Calculated properties

aqueous reaction H15FSi10 (SMILES F[SiH]1[SiH]2[SiH2][SiH]3[SiH2][SiH]([SiH2]2)[SiH2][SiH]1[SiH2]3) + H2O → H17FOSi10 (SMILES O[SiH](F)[SiH]1[SiH2][SiH]2[SiH2][SiH2][SiH2][SiH]([SiH2]2)[SiH2]1), undissociated molecules at 1 mol/L in pure water, no explicit solvent by PBE0-D3(BJ)/SMD//B3LYP-D4 (remark: checked against only a few measurements) -> reaction Gibbs energy Δ_rG at 25 °C -40.2 kJ/mol
reaction of [In(OH)3(NH2)]⁻ with HF in water to give [InF(OH)3]⁻ and NH3, undissociated molecules at 1 mol/L in pure water, no explicit solvent by ωB97M-V/C-PCM//B3LYP-D4 (remark: checked against only a few measurements; continuum solvation is poor at so high a charge) -> reaction Gibbs energy Δ_rG at 25 °C -98.5 kJ/mol
transformation of Si(OH)3(OSiF(OH)2) into SiF(OH)2(ONH2) and Si(OH)4 by reaction with NH2OH under aqueous conditions, undissociated molecules at 1 mol/L in pure water, no explicit solvent by DLPNO-CCSD(T)/CBS//B3LYP-D4 plus ωB97M-V/SMD solvation (remark: checked against only a few measurements) -> reaction Gibbs energy Δ_rG at 25 °C 18.0 kJ/mol
reaction of H2O with SiCl2(OH)2 in water to give HCl and SiCl(OH)3, undissociated molecules at 1 mol/L in pure water, no explicit solvent by ωB97M-V/SMD//B3LYP-D4 (remark: checked against only a few measurements) -> reaction Gibbs energy Δ_rG at 25 °C -17.5 kJ/mol, electronic reaction energy -4.0 kJ/mol
the aqueous reaction HBr + Hf(OH)3(OHf(OH)3) → HfBr(OH)3 + Hf(OH)4, undissociated molecules at 1 mol/L in pure water, no explicit solvent by LC-ωPBE-D3(BJ)/SMD//B3LYP-D4 (remark: checked against only a few measurements) -> reaction Gibbs energy Δ_rG at 25 °C -34.2 kJ/mol
the aqueous reaction H2O + Sb(OH)2(OSb(OH)2) → Sb(OH)3 + Sb(OH)3, undissociated molecules at 1 mol/L in pure water, no explicit solvent by ωB97M-V/SMD//B3LYP-D4 (remark: checked against only a few measurements) -> reaction Gibbs energy Δ_rG at 25 °C -3.6 kJ/mol, electronic reaction energy 27.9 kJ/mol
reaction of HF with Si(OH)(OSiH3)(NHSiH3)2 in water to give SiH3(OH) and SiF(OH)(NHSiH3)2, undissociated molecules at 1 mol/L in pure water, no explicit solvent by ωB97M-V/C-PCM//B3LYP-D4 (remark: checked against only a few measurements) -> reaction Gibbs energy Δ_rG at 25 °C -27.1 kJ/mol
the aqueous reaction SiF3(OSi(OSiH3)3) + H2O → SiF3(OH) + Si(OH)(OSiH3)3, undissociated molecules at 1 mol/L in pure water, no explicit solvent by r2SCAN-D4/SMD//B3LYP-D4 (remark: checked against only a few measurements) -> reaction Gibbs energy Δ_rG at 25 °C -4.8 kJ/mol
the aqueous reaction SiH(OH)(NH2)(SiH3) + H2O → Si(OH)2(NH2)(SiH3) + H2, undissociated molecules at 1 mol/L in pure water, no explicit solvent by DLPNO-CCSD(T)/CBS//B3LYP-D4 plus ωB97M-V/SMD solvation (remark: checked against only a few measurements) -> reaction Gibbs energy Δ_rG at 25 °C -85.0 kJ/mol
the aqueous reaction H3PO4 + SiH3(OH) → H2O + P(O)(OH)2(OSiH3), undissociated molecules at 1 mol/L in pure water, no explicit solvent by ωB97M-V/C-PCM//B3LYP-D4 (remark: checked against only a few measurements) -> reaction Gibbs energy Δ_rG at 25 °C 3.6 kJ/mol
reaction of CH3C(O)OOH with Si(OH)3(AsH2) in water to give CH3COOH and Si(OH)3(OAsH2), undissociated molecules at 1 mol/L in pure water, no explicit solvent by DLPNO-CCSD(T)/CBS//B3LYP-D4 plus ωB97M-V/SMD solvation (remark: checked against only a few measurements) -> reaction Gibbs energy Δ_rG at 25 °C -403.8 kJ/mol
transformation of Si(OH)3(OGa(OH)2(H2O)) into Si(OH)4 and Ga(OH)3(H2O) by reaction with H2O under aqueous conditions, undissociated molecules at 1 mol/L in pure water, no explicit solvent by PBE0-D3(BJ)/SMD//B3LYP-D4 (remark: checked against only a few measurements) -> reaction Gibbs energy Δ_rG at 25 °C 12.4 kJ/mol
reaction of HF with GeH(OH)(SiH3)2 in water to give GeHF(OH)(SiH3) and SiH4, undissociated molecules at 1 mol/L in pure water, no explicit solvent by ωB97M-V/C-PCM//B3LYP-D4 (remark: checked against only a few measurements) -> reaction Gibbs energy Δ_rG at 25 °C -65.5 kJ/mol
the aqueous reaction HF + Al(OH)2(OAlF(OH)(H2O))(H2O) → AlF2(OH)(H2O) + Al(OH)3(H2O), undissociated molecules at 1 mol/L in pure water, no explicit solvent by LC-ωPBE-D3(BJ)/SMD//B3LYP-D4 (remark: checked against only a few measurements; the continuum hydrates HF too weakly) -> reaction Gibbs energy Δ_rG at 25 °C -15.4 kJ/mol
reaction of SiF2(SiH3)2 with HOCl in water to give HCl and SiF2(SiH3)(OSiH3), undissociated molecules at 1 mol/L in pure water, no explicit solvent by LC-ωPBE-D3(BJ)/SMD//B3LYP-D4 (remark: checked against only a few measurements) -> reaction Gibbs energy Δ_rG at 25 °C -458.1 kJ/mol
reaction of H2O with SiH(OH)(SiH3)2 in water to give Si(OH)2(SiH3)2 and H2, undissociated molecules at 1 mol/L in pure water, no explicit solvent by ωB97M-V/C-PCM//B3LYP-D4 (remark: checked against only a few measurements) -> reaction Gibbs energy Δ_rG at 25 °C -81.1 kJ/mol